{"compound": "Al3In3P4As2", "space_group": "P3m1", "method": "PET-OMAD-S (machine-learned potential)", "elastic stiffness c44 [GPa]": 28.27, "VRH Poisson's ratio": 0.295, "empirically estimated Vickers hardness [GPa]": 4.891, "longitudinal acoustic velocity (polycrystalline average) [km/s]": 5.225, "transverse acoustic velocity vT in polycrystalline form [km/s]": 2.816, "Debye temperature derived from elastic moduli [K]": 325.9}
{"compound": "Ta3Ru", "space_group": "P4/mmm", "method": "PET-OMAD-S (machine-learned potential)", "elastic stiffness c44 [GPa]": 83.48, "VRH Poisson's ratio": 0.341, "longitudinal acoustic velocity (polycrystalline average) [km/s]": 4.436, "transverse acoustic velocity vT in polycrystalline form [km/s]": 2.182, "Debye temperature derived from elastic moduli [K]": 286.4}
{"compound": "PbGeSeTe", "space_group": "R3m", "method": "PET-MAD-S 1.6 (machine-learned potential)", "elastic stiffness c44 [GPa]": 22.03, "VRH Poisson's ratio": 0.248, "longitudinal acoustic velocity (polycrystalline average) [km/s]": 2.704, "transverse acoustic velocity vT in polycrystalline form [km/s]": 1.566, "Debye temperature derived from elastic moduli [K]": 167.4}
{"compound": "SrCaPBr", "space_group": "R3m", "method": "PET-MAD-S 1.6+D3(BJ) (machine-learned potential)", "elastic stiffness c44 [GPa]": 22.05, "VRH Poisson's ratio": 0.250, "longitudinal acoustic velocity (polycrystalline average) [km/s]": 4.319, "transverse acoustic velocity vT in polycrystalline form [km/s]": 2.493, "Debye temperature derived from elastic moduli [K]": 268.5}
{"compound": "ordered Cs0.5Rb0.5HBr2", "space_group": "I422", "method": "PET-OMat-S (machine-learned potential)", "elastic stiffness c44 [GPa]": 4.23, "VRH Poisson's ratio": 0.286, "longitudinal acoustic velocity (polycrystalline average) [km/s]": 2.214, "transverse acoustic velocity vT in polycrystalline form [km/s]": 1.213, "Debye temperature derived from elastic moduli [K]": 123.2}
{"compound": "ordered Cd0.2Zn0.8S", "space_group": "R3m", "method": "Stillinger-Weber (force field)", "elastic stiffness c44 [GPa]": 25.03, "VRH Poisson's ratio": 0.336, "longitudinal acoustic velocity (polycrystalline average) [km/s]": 5.262, "transverse acoustic velocity vT in polycrystalline form [km/s]": 2.616, "Debye temperature derived from elastic moduli [K]": 318.1}
{"compound": "Sr2ScAg3", "space_group": "P4/mmm", "method": "PET-OMat-S (machine-learned potential)", "elastic stiffness c44 [GPa]": 17.45, "VRH Poisson's ratio": 0.315, "longitudinal acoustic velocity (polycrystalline average) [km/s]": 3.312, "transverse acoustic velocity vT in polycrystalline form [km/s]": 1.721, "Debye temperature derived from elastic moduli [K]": 191.9}
{"compound": "ScTaO4", "space_group": "I41md", "method": "PET-OMAD-S (machine-learned potential)", "elastic stiffness c44 [GPa]": 90.46, "VRH Poisson's ratio": 0.315, "longitudinal acoustic velocity (polycrystalline average) [km/s]": 6.777, "transverse acoustic velocity vT in polycrystalline form [km/s]": 3.520, "Debye temperature derived from elastic moduli [K]": 515.4}
{"compound": "Ti4MoAl3", "space_group": "I4/mmm", "method": "PET-OMat-S (machine-learned potential)", "elastic stiffness c44 [GPa]": 93.13, "VRH Poisson's ratio": 0.360, "longitudinal acoustic velocity (polycrystalline average) [km/s]": 6.114, "transverse acoustic velocity vT in polycrystalline form [km/s]": 2.861, "Debye temperature derived from elastic moduli [K]": 379.9}
{"compound": "Mn2Nb5", "space_group": "R-3m", "method": "SevenNet-l3i5 (machine-learned potential)", "elastic stiffness c44 [GPa]": 18.55, "VRH Poisson's ratio": 0.429, "longitudinal acoustic velocity (polycrystalline average) [km/s]": 5.106, "transverse acoustic velocity vT in polycrystalline form [km/s]": 1.797, "Debye temperature derived from elastic moduli [K]": 240.6}
{"compound": "YScP2", "space_group": "R-3m", "method": "PET-OMAD-S (machine-learned potential)", "elastic stiffness c44 [GPa]": 79.69, "VRH Poisson's ratio": 0.229, "longitudinal acoustic velocity (polycrystalline average) [km/s]": 6.507, "transverse acoustic velocity vT in polycrystalline form [km/s]": 3.856, "Debye temperature derived from elastic moduli [K]": 468.4}
{"compound": "SrZnSi3", "space_group": "I4mm", "method": "PET-OMAD-S (machine-learned potential)", "elastic stiffness c44 [GPa]": 43.15, "VRH Poisson's ratio": 0.319, "longitudinal acoustic velocity (polycrystalline average) [km/s]": 5.059, "transverse acoustic velocity vT in polycrystalline form [km/s]": 2.611, "Debye temperature derived from elastic moduli [K]": 327.4}
{"compound": "Ti4WRu3", "space_group": "I4/mmm", "method": "SevenNet-l3i5 (machine-learned potential)", "elastic stiffness c44 [GPa]": 59.97, "VRH Poisson's ratio": 0.365, "longitudinal acoustic velocity (polycrystalline average) [km/s]": 5.704, "transverse acoustic velocity vT in polycrystalline form [km/s]": 2.633, "Debye temperature derived from elastic moduli [K]": 358.6}
{"compound": "CsOsF6", "space_group": "R-3m", "method": "MACE-MPA-0+D3(BJ) (machine-learned potential)", "elastic stiffness c44 [GPa]": 3.83, "VRH Poisson's ratio": 0.260, "longitudinal acoustic velocity (polycrystalline average) [km/s]": 2.223, "transverse acoustic velocity vT in polycrystalline form [km/s]": 1.266, "Debye temperature derived from elastic moduli [K]": 154.9}
{"compound": "RbAu3Si", "space_group": "R3m", "method": "PET-OMat-S (machine-learned potential)", "elastic stiffness c44 [GPa]": 6.08, "VRH Poisson's ratio": 0.400, "longitudinal acoustic velocity (polycrystalline average) [km/s]": 2.785, "transverse acoustic velocity vT in polycrystalline form [km/s]": 1.137, "Debye temperature derived from elastic moduli [K]": 132.7}
{"compound": "PbSi4C5", "space_group": "I-4", "method": "PET-OMAD-S (machine-learned potential)", "elastic stiffness c44 [GPa]": 184.2, "VRH Poisson's ratio": 0.202, "longitudinal acoustic velocity (polycrystalline average) [km/s]": 8.274, "transverse acoustic velocity vT in polycrystalline form [km/s]": 5.056, "Debye temperature derived from elastic moduli [K]": 735.4}